MnFeCoPd(110) surface (space group P4mm, no. 99), t$_{film}$ = 7.7 Å
functional: GAM
electron work function: 4.26 eV

Cu$_{4}$Zn$_{3}$Al$_{2}$ (space group P$\bar{3}$m1, no. 164)
functional: HSE
computed band gap E$_{g}$: 0.00 eV

In5Ga3P4As4 (space group P3m1), Sn substituting for In (site 3 of 5), 1 in 15
functional: BEEF-vdW
remark: doubtful: it includes the strain energy of another functional's geometry
ΔE$_{sub}$: 0.72 eV

MgBe$_{3}$Ge$_{4}$P$_{8}$ (space group C2, no. 5)
functional: DFT-LDA
formation energy from the elements: -0.26 eV atom⁻¹

Zr$_{8}$Al$_{3}$In (space group Imm2, no. 44)
functional: r²SCAN
formation energy from the elements: -0.39 eV atom⁻¹

CdSe (space group P4$_{2}$/mnm, no. 136)
functional: HSE
strong-absorption onset (α = 10 μm⁻¹): 3.316 eV
n at 193 nm: 2.106
imaginary refractive index (193 nm): 1.365
measured: CdSe (P63mc): refractive index 2.56 (low-intensity index)

GaAl$_{4}$B$_{3}$N$_{8}$ (space group Cm, no. 8), neutral N-site vacancy (V$_\text{N}$) (site 5 of 8), periodic cell with 48 atoms
functional: HISS
computed width of the largest electronic gap close to E$_{F}$: 2.519 eV
computed E$_{gap}$ (HOMO-LUMO): 1.801 eV
total spin moment m$_{s}$ of the cell: 1 μ_B
maximum spin magnetic moment on a single atom: 0.062 μ_B

CoPt$_{2}$Cu (space group R3m, no. 160)
functional: PET-OMat-S (machine-learned potential)
cell volume per atom: 13.8 A^3/atom

Sr$_{2}$Ni$_{4}$SnAs$_{3}$ (space group P$\bar{4}$m2, no. 115), substitutional Pb on the Sn site (Pb$_\text{Sn}$), on 1 of 4 sublattice sites
functional: r²SCAN
ΔE$_{sub}$: 0.67 eV

SrMg$_{2}$PtSi(100) surface (space group I4mm, no. 107), t$_{film}$ = 6.6 Å
functional: PET-OMat-S (machine-learned potential)
E$_{surf}$: 0.92 J/m^2

MgNiN(110) surface (space group P4/mmm, no. 123), t$_{film}$ = 11.0 Å
functional: r²SCAN
D(E) averaged from about 0.2 eV below to about 0.2 eV above E$_{F}$: 0.385 states/eV per atom
spin polarization near the Fermi level: -24.13 %

SrCoIrGe$_{2}$ (space group F222, no. 22)
functional: PBEsol+DMFT
largest local d moment surviving at long times in the paramagnet: 0.126 μ_B
max. d-shell μ$_{inst}$: 1.406 μ_B
quasiparticle mass enhancement factor m*/m$_{b}$: 1.199

Ag$_{3}$ZnIn$_{3}$(0001) surface (space group P6$_{3}$/mmc, no. 194), t$_{film}$ = 8.9 Å
functional: r²SCAN
electron work function: 4.19 eV

wolframite NiWO$_{4}$(010) surface, t$_{film}$ = 5.6 Å
functional: HSE
remark: not the ground state
valence band maximum below the vacuum level: 9.13 eV

AgZnGaTe$_{3}$(010) surface (space group Cm, no. 8), t$_{film}$ = 10.8 Å
functional: HSE12
computed direct band gap: 2.324 eV

BaMg2Zn2Ge2 (space group R-3m), (11-20) surface, 4.5 Å film
functional: HISS
remark: doubtful: this k-mesh is coarse for a metal
valence band maximum below the vacuum level: 3.60 eV

Zr2Co2Sn, (100) film, about 11 Å thick (on the ordered crystal's own axes), with Fe for the outermost Co
functional: r²SCAN
magnetic moment: 0.45 μB/atom

In$_{3}$Al$_{2}$AsSb$_{4}$ (space group Imm2, no. 44), neutral Sb-site vacancy (V$_\text{Sb}$) (site 3 of 4), periodic cell with 30 atoms
functional: GGA-PBEsol
computed E$_{gap}$ (HOMO-LUMO): 0.000 eV

Ag$_{4}$InBi (space group F$\bar{4}$3m, no. 216), neutral Bi-on-Ag antisite defect (Bi$_\text{Ag}$), supercell size: 24 atoms, reference: pure elements
functional: GGA-PBEsol
ΔE$_{f}$: 0.58 eV

V$_{4}$Au$_{2}$CN (space group P$\bar{3}$m1, no. 164)
functional: HSE
remark: doubtful: it includes the strain energy of another functional's geometry
formation energy from the elements: -0.57 eV atom⁻¹

In$_{2}$GaAlAs$_{4}$ (space group P3m1, no. 156), substitutional Ge on the In site (Ge$_\text{In}$) (site 1 of 2), on 1 of 8 sublattice sites
functional: PBEsol+D3(BJ)
computed E$_{gap}$ (HOMO-LUMO): 0.000 eV

USbSe (space group P4/nmm), (100) surface, 4.1 Å film
functional: GGA-PBEsol
mean NN distance: 2.832 Å
slab thickness d between the centres of the outermost atoms: 3.406 Å
minimum atomic pair distance r$_{min}$: 2.778 Å

Mg$_{3}$Rh$_{3}$Bi (space group R$\bar{3}$m, no. 166)
functional: r²SCAN
D(E) averaged from about 0.4 eV below to about 0.4 eV above E$_{F}$: 0.412 states/eV per atom

Pd5HgAs (space group P4/mmm), Ni substituting for Pd (12-fold site), 1 in 20
functional: r²SCAN+rVV10
ΔE$_{sub}$: 1.01 eV

PtNi2Si3 (space group R3m), (11-20) surface, 7.4 Å film
functional: GGA-PBEsol
remark: doubtful: the cells may differ in a second way, such as a distortion that only some of them made, so their differences needn't come from the stated change
E$_{surf}$: 1.62 J/m^2

SnC (space group R$\bar{3}$m, no. 166)
functional: DFT-LDA
D(E) averaged from about 0.2 eV below to about 0.2 eV above E$_{F}$: 0.101 states/eV per atom

Ga2NP (space group P-4m2)
functional: r²SCAN
computed width of the largest electronic gap close to E$_{F}$: 0.934 eV
computed E$_{gap}$ (HOMO-LUMO): 0.934 eV

Ag$_{2}$HgSnS$_{2}$Te$_{2}$ (space group C2, no. 5)
functional: r²SCAN0
computed width of the largest electronic gap close to E$_{F}$: 1.525 eV
computed E$_{gap}$ (HOMO-LUMO): 1.525 eV

ScAgGe(11$\bar{2}$0) surface (space group P$\bar{6}$m2, no. 187), t$_{film}$ = 8.6 Å
functional: r²SCAN
electron work function: 4.15 eV

Cu$_{2}$MnSiS$_{4}$(100) surface (space group I$\bar{4}$2m, no. 121), t$_{film}$ = 10.6 Å
functional: HISS
valence band maximum below the vacuum level: 7.31 eV

LaIrGe(001) surface (space group P2$_{1}$3, no. 198), t$_{film}$ = 12.9 Å
functional: DFT-LDA
electron work function: 3.68 eV

ScIn$_{4}$GaN$_{6}$ (space group Cm, no. 8), neutral Sc-on-In antisite defect (Sc$_\text{In}$) (site 3 of 4), supercell size: 36 atoms, reference: pure elements
functional: PET-OMat-S (machine-learned potential)
ΔE$_{f}$: -3.47 eV